Calculated properties

GGA-PBEsol run on γ-TiCu finished: mean density of states in a window of roughly ±0.2 eV centred on EF = 0.625 states/eV per atom, avg. Fermi velocity vF = 3.790 10⁵ m/s
DFT-LDA run on Bi3Se4 [R-3m] finished: mean density of states in a window of roughly ±0.2 eV centred on EF = 0.396 states/eV per atom